Q: What does PBEsol give for full-Heusler FeCo<sub>2</sub>Ge?
A: The mean Fermi velocity is 2.659 10⁵ m/s and the largest spin moment on one atom is 2.742 μB.

Task: estimate the PBEsol result for RhCo (space group P-6m2).
Answer: mean Fermi velocity 3.639 10⁵ m/s, spin polarisation near the Fermi level -15.72 % and largest spin moment on one atom 1.973 μB

Task: estimate the PBE result for ordered Hf<sub>0.5</sub>Zr<sub>0.5</sub>N (space group P-6m2, no. 187) (remark: doubtful).
Answer: mean Fermi velocity 5.839 10⁵ m/s

Task: estimate the LDA result for AgIn (space group P3m1, no. 156).
Answer: mean Fermi velocity 9.348 10⁵ m/s

Q: What does r2SCAN+rVV10 give for MgRuN<sub>2</sub> (space group R3m, no. 160)?
A: The mean Fermi velocity is 1.921 10⁵ m/s.

Task: estimate the PBE result for niobium hemicarbide (space group P-3m1, no. 164) (remark: doubtful).
Answer: mean Fermi velocity 2.780 10⁵ m/s

Q: What does RPBE+D3 give for LiAu<sub>3</sub> (space group Pm-3m, no. 221)?
A: The mean Fermi velocity is 9.778 10⁵ m/s.

Task: estimate the PBE result for ordered In<sub>0.5</sub>Ga<sub>0.5</sub>P<sub>0.5</sub>Sb<sub>0.5</sub> (space group P3m1, no. 156) (remark: doubtful).
Answer: mean Fermi velocity 3.592 10⁵ m/s

Task: estimate the WC result for AgGaO2 (space group P3m1).
Answer: mean Fermi velocity 1.294 10⁵ m/s

Task: estimate the LDA (VWN) result for ordered Ta<sub>0.5</sub>Nb<sub>0.5</sub>Tc (space group Fm-3m, no. 225).
Answer: mean Fermi velocity 5.118 10⁵ m/s

Q: What does PBE give for zirconium(III) nitride (space group P6<sub>3</sub>/mmc, no. 194) (remark: doubtful)?
A: The mean Fermi velocity is 4.635 10⁵ m/s.

Task: estimate the PBE+D3(BJ) result for Ga<sub>2</sub>NAs (space group R3m, no. 160) (remark: doubtful).
Answer: mean Fermi velocity 4.531 10⁵ m/s

Q: What does LDA give for InGaNSb (space group P3m1) (remark: doubtful)?
A: The mean Fermi velocity is 3.849 10⁵ m/s.

Q: What does r2SCAN give for beta-cobalt monoaluminide (remark: doubtful)?
A: The mean Fermi velocity is 2.945 10⁵ m/s.

Task: estimate the PBE result for AgAl (space group R-3m, no. 166) (remark: doubtful).
Answer: mean Fermi velocity 9.432 10⁵ m/s

Task: estimate the r2SCAN result for MnCoAlSi (space group F-43m, no. 216).
Answer: mean Fermi velocity 3.538 10⁵ m/s

Task: estimate the r2SCAN result for Ce<sub>2</sub>NAs (space group R-3m, no. 166).
Answer: mean Fermi velocity 0.977 10⁵ m/s

Task: estimate the PW91 result for In<sub>2</sub>AgSn (space group P4/mmm, no. 123) (remark: doubtful).
Answer: mean Fermi velocity 7.897 10⁵ m/s

Task: estimate the r2SCAN result for SbSe3 (space group P4/mmm) (remark: doubtful).
Answer: mean Fermi velocity 10.96 10⁵ m/s

Task: estimate the rev-vdW-DF2 result for titanium(IV) telluride (space group R3m, no. 160).
Answer: mean Fermi velocity 2.473 10⁵ m/s

Task: estimate the PBE result for GdPd<sub>3</sub> (space group Pm-3m, no. 221).
Answer: mean Fermi velocity 4.908 10⁵ m/s and largest spin moment on one atom 7.069 μB

Q: What does PBE give for TiRuNiGa (space group P4mm, no. 99) (remark: doubtful)?
A: The mean Fermi velocity is 3.601 10⁵ m/s.

As measured, EuO (Fm-3m) has an ordered moment of 6.9 μB (rock salt, for Eu).
Q: What does r2SCAN give for rocksalt europous oxide?
A: The mean Fermi velocity is 1.535 10⁵ m/s and the largest spin moment on one atom is 6.610 μB.

Q: What does r2SCAN give for L12 Ni<sub>3</sub>Fe (space group Pm-3m, no. 221) (remark: doubtful)?
A: The mean Fermi velocity is 3.791 10⁵ m/s.